r2SCAN ΔSCF on r2SCAN+rVV10 geometries run on Ge(100)-p(2×2) (clean, buckled dimers), C atom (bonded to H and 2 C, and to Ge of the surface) of intact adsorbed MgCp2, 0.78 nm⁻² coverage (remark: its lab check passed, but had no case like this; partly dissociated, with a bond stretched by over 18%) finished: C 1s binding energy (referenced to the vacuum level of the adsorbate-free surface, calibrated to one measured line) = 289.28 eV
r2SCAN run on amorphous oxide with a metal composition of In:Ga:Zn = 2:3:1, Ga atom (bonded to 4 O; 3.38 Å from the defect) at an O vacancy holding two H (charge +2; as one H on metal and a hydroxyl; the missing O was bonded to 2 In and 2 Ga; nearest metals Ga at 1.9 Å, Ga at 2.4 Å, In at 2.5 Å, In at 3.0 Å and In at 3.4 Å) (remark: such values missed their lab check; a learned potential made the glass; the sign means little, as η is near 1) finished: C_Q (e²qQ/h) of ⁷¹Ga = -19.6 MHz, EFG asymmetry parameter η = 0.94
r2SCAN run on alpha-quartz SiO2 [P3221], B on Si's site next to interstitial Cu, charge 0, atom: Cu with 4 O at 2.00 to 2.41 Å and 1 B at 2.59 Å, part of the defect finished: Cu Bader charge q (ground state) = 0.71 e
TASK on r2SCAN+rVV10 geometries run on 2H-WSe2 (space group P63/mmc) with Br replacing 1.56% of the Se atoms (5.0×10²⁰ cm⁻³), layered bulk crystal, periodic neutral dopants, pristine r2SCAN+rVV10 cell, no SOC (remark: not checked against measurements; its carriers are neither clearly free nor bound) finished: energy of the conduction-band valley on the K→H line at 0.25 of its length relative to the CB minimum, undoped host = 0.096 eV, undoped-host depth of the valence-band extremum at K below the valence-band edge = 0.222 eV, shift on doping of the K hole-valley depth below the valence band maximum = -0.011 eV
r2SCAN+rVV10 run on OH-terminated amorphous Ta2O5 (4.7 OH nm⁻²), surface O atom (bonded to 2 Ta; 1.9 Å below the adsorbate-free surface's top heavy atom) beside the adsorbed product of the step O-Ti(NMe2)3* + H2O → O-Ti(NMe2)2(OH)* + HNMe2 (earlier: Ti(NMe2)4 binds at O-H and loses NMe2 as HNMe2), 0.79 nm⁻² coverage (remark: one small patch, and a learned potential made the glass; the surface is metastable, as it has a lower form; the product may have lower forms) finished: minimum bond distance r_min(O–Ta) = 1.93 Å, length of the longest oxygen–tantalum bond = 1.95 Å
r2SCAN run on amorphous oxide with a metal composition of In:Ga:Zn = 2:1:3, Zn atom (bonded to 4 O; 3.47 Å from the defect) at an O vacancy holding two H (charge 0; as two H on metals; the missing O was bonded to 3 In and 1 Zn; nearest metals In at 2.0 Å, Zn at 2.3 Å, In at 2.5 Å, In at 2.5 Å and Zn at 2.6 Å) (remark: not checked against measurements; a learned potential made the glass; with the core hole its sign may differ) finished: initial-state zinc 1s core-electron binding energy minus its mean value in the film without defects = 0.47 eV, Zn 1s binding energy shift in the initial-state approximation, relative to the same atom without the defect = 0.04 eV
transition-state theory with Eckart tunneling on r2SCAN-D4//ωB97X-D3(BJ) run on gas-phase abstraction MoH2(EtCp)2 + H → MoH2(cyclo[C(CH2CH2)CHCHCHCH])(EtCp) + H2 (remark: not checked against measurements) finished: log₁₀ of the rate coefficient in cm³ molecule⁻¹ s⁻¹ at 100 °C in the high-pressure limit = -12.1, log₁₀ of the rate coefficient in cm³ molecule⁻¹ s⁻¹ at 200 °C in the high-pressure limit = -11.9, log₁₀ of the rate coefficient in cm³ molecule⁻¹ s⁻¹ at 300 °C in the high-pressure limit = -11.7, log₁₀ of the rate coefficient in cm³ molecule⁻¹ s⁻¹ at 400 °C in the high-pressure limit = -11.5
DD-PBE0 on HSE06 geometries run on HfZrO4 [Pc], Pt on Hf's site, polar orthorhombic phase, Hf and Zr in alternate (001) planes, charge +1, spin 1/2, about C1 symmetry, nucleus: Zr with 7 O at 2.01 to 2.38 Å, 2.38 Å from the atom with the most spin (remark: hardly checked against measurements for such a metal; the isotropic part is numerically unsure by about 3 MHz; the isotropic part lacks core polarization) finished: isotropic component of the ⁹¹Zr hyperfine tensor = 5.57 MHz